r2SCAN+rVV10 predicts that RbZnBr3 (rubidium zinc bromide) (Cmc2_1, #36) has a modulus of the zinc nuclear quadrupole coupling e²Qq/h of 10.7 MHz and a highest Zn NQR frequency of 3.11 MHz.
r2SCAN+rVV10 predicts that K2NaGaBr4 (potassium sodium gallium bromide) (P2/m, #10) has a modulus of the gallium nuclear quadrupole coupling e²Qq/h of 1.60 MHz and a highest Ga NQR frequency of 0.872 MHz.
r2SCAN meta-GGA gives the Ca-Ni-Rh-Ga compound CaNi2RhGa4 (R-3m, #166) a modulus of the nickel nuclear quadrupole coupling e²Qq/h of 2.88 MHz, a highest Ni NQR frequency of 1.44 MHz, a main component Vzz of the EFG tensor at Rh of -1.60 ×10²¹ V/m² and an asymmetry parameter η of the Rh EFG tensor of 0.00.
r2SCAN+rVV10 gives CuLa2CsSe3S (Cmcm, #63) a modulus of the lanthanum nuclear quadrupole coupling e²Qq/h of 8.61 MHz, a highest La NQR frequency of 1.70 MHz, a main component Vzz of the EFG tensor at Cu of -2.47 ×10²¹ V/m², an asymmetry parameter η of the Cu EFG tensor of 0.50, a modulus of the copper nuclear quadrupole coupling e²Qq/h of 13.1 MHz and a highest Cu NQR frequency of 6.85 MHz.
r2SCAN+rVV10 predicts that CsRbZnI4 (P21/m) has a modulus of the rubidium nuclear quadrupole coupling e²Qq/h of 6.69 MHz, a highest Rb NQR frequency of 3.79 MHz, a main component Vzz of the EFG tensor at Zn of 0.81 ×10²¹ V/m², an asymmetry parameter η of the Zn EFG tensor of 0.29, a modulus of the zinc nuclear quadrupole coupling e²Qq/h of 2.39 MHz and a highest Zn NQR frequency of 0.705 MHz.
r2SCAN meta-GGA predicts that La2Au3Al4Sb (P-4m2) has a modulus of the antimony nuclear quadrupole coupling e²Qq/h of 242 MHz and a highest Sb NQR frequency of 72.6 MHz.
r2SCAN meta-GGA gives CoInSn4 (C2/c) a modulus of the indium nuclear quadrupole coupling e²Qq/h of 35.0 MHz and a highest In NQR frequency of 5.83 MHz.
r2SCAN meta-GGA gives CuHo3GeS7 (P6_3, #173) a modulus of the germanium nuclear quadrupole coupling e²Qq/h of 8.11 MHz and a highest Ge NQR frequency of 1.35 MHz.
r2SCAN+U gives CrVWO6 (chromium vanadium tungsten oxide) (P-31c, #163) a modulus of the vanadium nuclear quadrupole coupling e²Qq/h of 9.59 MHz, a highest V NQR frequency of 2.06 MHz, a main component Vzz of the EFG tensor at W of 6.32 ×10²¹ V/m², an asymmetry parameter η of the W EFG tensor of 0.00, a main component Vzz of the EFG tensor at O of -4.21 ×10²¹ V/m² and an asymmetry parameter η of the O EFG tensor of 0.88.
r2SCAN meta-GGA predicts that the Ta-Cu-Zn compound TaCuZn2 (P4mm, #99) has a modulus of the copper nuclear quadrupole coupling e²Qq/h of 3.91 MHz and a highest Cu NQR frequency of 1.95 MHz.
r2SCAN+rVV10 predicts that C14H17NO (P-1, #2) has a modulus of the nitrogen nuclear quadrupole coupling e²Qq/h of 4.98 MHz and a highest N NQR frequency of 4.76 MHz.
r2SCAN meta-GGA predicts that TaAlB (tantalum aluminum boride) (Cmcm, #63) has a modulus of the aluminum nuclear quadrupole coupling e²Qq/h of 3.14 MHz, a highest Al NQR frequency of 0.909 MHz, a main component Vzz of the EFG tensor at B of 0.45 ×10²¹ V/m², an asymmetry parameter η of the B EFG tensor of 0.75, a modulus of the boron nuclear quadrupole coupling e²Qq/h of 0.446 MHz and a highest B NQR frequency of 0.243 MHz.